[TPSS] SnGe2CSi8 in C2 (remark: doubtful: it includes the strain energy of another functional's geometry): ΔE_mix vs. C2221 SnGeSi₄ and C2221 GeCSi₄ = 93.42 meV/atom